orthorhombic MoWCl6Br2 (Imm2, orthorhombic) by optB86b-vdW (remark: doubtful: it includes the strain energy of another functional's geometry) → formation energy referenced to the Immm phases of WCl3Br and MoCl3Br -4.100 meV per atom
orthorhombic Sc3As2S (Immm, orthorhombic), (010) facet, thickness t = 8.0 Å by HSE06 hybrid DFT (remark: doubtful: it includes the strain energy of another functional's geometry) → E_surf 0.68 J m-2
trigonal InGa2N2As (P3m1, trigonal), neutral vacant Ga site (VGa) (next to 1 N), supercell size: 24 atoms, reference: pure elements by DFT-LDA → formation energy 1.37 eV
monoclinic Sn2Ge3 (C2/m, monoclinic), neutral vacant Ge site (VGe) (site 1 of 3), Ge-rich case, periodic cell with 30 atoms by r2SCAN meta-GGA → formation energy 1.72 eV
tetragonal BaSrLa2Co4O10 (I4/mmm, tetragonal) by HSE06 hybrid DFT (remark: doubtful: the run may have ended in a false, metastable or unconverged electronic or spin state) → net spin moment 0.56 μB per atom
monoclinic Ac2CoSnO6 (C2/m, monoclinic), neutral Co-on-Ac antisite defect (CoAc), supercell of 30 atoms by r2SCAN meta-GGA (remark: not the ground state) → M_tot per cell 13 μ_B, highest spin moment of any atom 2.784 μ_B
tetragonal BaIr2Sn2 (I4/mmm, tetragonal) by PET-MAD-S 1.6 (machine-learned potential) → lowest q = 0 optical phonon frequency ν_opt (minus sign if imaginary) 70.22 cm⁻¹
monoclinic SrCaAg (C2/m, monoclinic), (001) facet, thickness t = 14.5 Å by DFT (PBEsol) → mean density of states in a window of roughly ±0.2 eV centred on EF 0.807 states/eV per atom
AgAlS2 (P3m1), As substituting for Ag, 1 in 9 by r2SCAN meta-GGA → M_tot per cell 2 μ_B, highest spin moment of any atom 0.486 μ_B
tetragonal Hf2TaIr (P4/mmm, tetragonal), (110) facet, thickness t = 6.9 Å by r2SCAN meta-GGA → workfunction 4.33 eV
cubic Nb (Im-3m, cubic) by WC → mean density of states in a window of roughly ±0.4 eV centred on EF 1.447 states/eV per atom
La3As2S (P-3m1) by optPBE-vdW → mean density of states in a window of roughly ±0.2 eV centred on EF 0.357 states/eV per atom
hexagonal Nb4AlC2As (P-6m2, hexagonal), neutral vacant As site (VAs), supercell of 32 atoms by HISS → mean density of states in a window of roughly ±0.4 eV centred on EF 0.315 states/eV per atom
monoclinic Ga12Te5SeS4 (P2/m, monoclinic) by r2SCAN meta-GGA (remark: doubtful: it includes the strain energy of another functional's geometry) → formation energy per atom -0.24 eV/atom
tetragonal Y4RuPt3 (P4/mmm, tetragonal), (110) facet, thickness t = 7.3 Å by optPBE-vdW (remark: doubtful) → mean density of states in a window of roughly ±0.2 eV centred on EF 0.775 states/eV per atom
orthorhombic Ba5SeS3Te (Imm2, orthorhombic) by MACE-MPA-0 (machine-learned potential) → formation energy per atom -1.99 eV/atom